When the (22-1) surface of Ag2MgSnO4 in C2/c is calculated with r2SCAN+rVV10, the surface energy is 1.16 J/m². We ran r2SCAN on the (111) surface of Ni7Pt in Fm-3m and found that its surface energy is 1.99 J/m². When the (1 0 1) Li$_2$PrBO$_4$ surface in I-42m, no. 121 is calculated with r2SCAN, the surface energy is 1.01 J/m². When the (010) surface of Na14LiCuSi16O16N16 in P1 is calculated with r2SCAN, the surface energy is 0.48 J/m². When the (10-11) surface of ruthenium iridium gallium germanide (Ru$_3$IrGaGe$_3$) in R3, no. 146 is calculated with r2SCAN, the surface energy is 1.71 J/m². We ran r2SCAN on the (1 1 3) Ti$_2$GeSi$_3$ surface in Pmmn, no. 59 and found that its surface energy is 1.51 J/m². When the (01-12) Ga$_5$Al$_3$SiO$_{14}$ surface in R3, no. 146 is calculated with r2SCAN, the surface energy is 1.50 J/m². We ran r2SCAN on the (01-12) Ba$_3$Sb$_2$Te$_6$ surface in R-3c, no. 167 and found that its surface energy is 0.24 J/m². When the (0001) Li$_3$Ti$_3$Mo$_4$Si$_4$N$_{16}$ surface in P3m1, no. 156 is calculated with r2SCAN, the surface energy is 0.03 J/m². When the (1 1 0) surface of mercury molybdenum oxide (HgMoO$_4$) in C2/c, no. 15 is calculated with r2SCAN+U, the surface energy is 0.45 J/m². We ran r2SCAN+rVV10 on the (0 1 0) K$_2$In$_2$GeSe$_6$ surface in Cc, no. 9 (remark: perhaps lowered by a distortion) and found that its surface energy is 0.35 J/m². We ran r2SCAN+rVV10 on the (0 0 1) Cs$_3$YRu$_4$Si$_2$P$_2$ surface in P4/nmm, no. 129 (a different cut) and found that its surface energy is 0.13 J/m². We ran r2SCAN on the (1 0 1) surface of rubidium scandium oxide (RbScO$_2$) in P2$_1$2$_1$2$_1$, no. 19 and found that its surface energy is 0.89 J/m². We ran r2SCAN on the (1 1 0) K2NiF4-type Sr$_2$TiO$_4$ surface and found that its surface energy is 1.00 J/m². When the (001) surface of Zr3Ni4Sn3 in I-4m2 (no spin) is calculated with r2SCAN, the surface energy is 1.74 J/m². When the (1 1 2) surface of Co-Ni compound Co$_5$Ni$_2$ in C2/m, no. 12 is calculated with r2SCAN, the surface energy is 2.28 J/m².